DFT results

1. Sc2GeSe4 (P1, no. 1), P1 atomic arrangement with 61% mixed pairs: DFT (r2SCAN) formation enthalpy -1.40 eV atom⁻¹
2. Ba2Au6In (Fm-3m): DFT (LDA) (remark: doubtful: it includes the strain energy of another functional's geometry) formation enthalpy -0.48 eV atom⁻¹
3. GaPtCoU2 (Pmc21, no. 26): DFT (r2SCAN) (remark: doubtful: it includes the strain energy of another functional's geometry) formation enthalpy -0.38 eV atom⁻¹
4. ZnPd2Y (R-3m, no. 166): PET-OMAD-S (machine-learned potential) formation enthalpy -0.75 eV atom⁻¹
5. Hg5ZnBe2S8 (C2, no. 5): DFT-PBEsol formation enthalpy -0.46 eV atom⁻¹
6. SnTe2 (Fd-3m): DFT-PBEsol formation enthalpy -0.11 eV atom⁻¹
7. PbHg5S3Se3 (P3m1, no. 156): hybrid DFT (HSE06) (remark: doubtful: it includes the strain energy of another functional's geometry) formation enthalpy -0.26 eV atom⁻¹
8. AgSb2Br12 (P-1): HSE06+D3(BJ) formation enthalpy -0.56 eV atom⁻¹
9. Al5P2As3 (Imm2, no. 44): DFT (r2SCAN) formation enthalpy -0.67 eV atom⁻¹
10. ZnSbP (P3m1, no. 156): RPA@r2SCAN formation enthalpy 0.11 eV atom⁻¹
11. AuIF6 (R-3, no. 148): DFT-PBEsol formation enthalpy -1.25 eV atom⁻¹
12. PdPtBa4 (C2/m, no. 12): BEEF-vdW formation enthalpy -0.60 eV atom⁻¹
13. TaLaSr2O6 (R-3, no. 148): DFT (r2SCAN) formation enthalpy -3.40 eV atom⁻¹
14. GaAg (Pm-3m, no. 221): GAM formation enthalpy -0.07 eV atom⁻¹
15. Na6GeSO8 (I41/amd, no. 141): MACE-MPA-0 (machine-learned potential) formation enthalpy -1.84 eV atom⁻¹
16. CdSn2S3 (Cmmm, no. 65), Cmmm site ordering: DFT (r2SCAN) formation enthalpy -0.50 eV atom⁻¹